| compound | space group | functional | remark | ΔE relative to P63/mmc [meV/atom] |
|---|---|---|---|---|
| w-boron nitride | No. 186 | PET-MAD-S 1.6 (machine-learned potential) | doubtful: it includes the strain energy of another functional's geometry | 65.49 |